Calculated properties

When ZnMnIrO6 [P-31c] is calculated with DFT (r2SCAN), the mean spins with what they induce (Mn) is 2.9 μB and the mean spins with what they induce (Ir) is 2.63 μB.